r2SCAN+rVV10 gives the Cl adatom on mixed NH₂/NH₃-terminated AlN(0001), 3:1 NH₂:NH₃ on the top Al atoms (1.00 adsorbates per nm²) (remark: the slab has an unscreened polarization field) an adsorption-induced deformation energy of the surface of 0.38 eV, an adsorbate-surface interaction energy relative to the deformed fragments of -1.73 eV, an Ec^nl contribution to E_ads of -0.12 eV, a ΔZPE of adsorption of 0.02 eV and a highest harmonic wavenumber of the adsorbate of 170 cm-1.